DFT results

A 2D slab of Se8SnTi2Zr in P2/m (2 layers) was studied in optPBE-vdW, where its cleaving energy equals 0.35 J/m^2.
Within HSE06, the Hf2Rh3Y(101) surface in P4/mmm (9.2 Å film) is found to have an electronic density of states near the Fermi level (within about 0.2 eV) of 0.482 states/eV per atom.